amorphous InGaZnO4 (cooled at 3 K/ps), O atom (bonded to 1 In, 1 Ga and 1 Zn at 1.82 to 2.10 Å), defect-free, quenched sample 5 by LAK on r2SCAN geometries (remark: such values missed their lab check; a learned potential made the glass) → quadrupole coupling C_Q of ¹⁷O 3.38 MHz